Computed values

| Crystal | System | Functional | Remark | Gibbs energy of reaction at 298 K and 1 bar [kJ/mol] |
|---|---|---|---|---|
| gas-phase reaction Zr(OMe)4(NCMe) → Zr(OMe)4 + MeCN | NCMe: acetonitrile | ωB97M-V//PBE0-D3(BJ) | not checked against measurements | -12 |